First-principles data

formula & case & theory & shortest Sn–Ru interatomic distance involving the solute [Å] & atoms-in-molecules (AIM) charge of the Sn solute atom [e] & tin solute atomic volume from Voronoi analysis [Å³] \\
\hline
Sn at the (11-22)[1-100] symmetric tilt grain boundary of hcp Ru & most stable site, one solute atom per 0.95 nm² & DFT (r2SCAN) & 2.68 & 0.61 & 15.3 \\